crystal & space group & method & remark & formation energy from the elements [eV per atom] \\
\hline
C3H6S & P21/c, no. 14 & OFR2 & doubtful: it includes the strain energy of another functional's geometry & -0.1 \\
ordered Ir3Sn0.5Ge0.5 & P4/nbm, no. 125 & LDA & doubtful: it includes the strain energy of another functional's geometry & 0.0 \\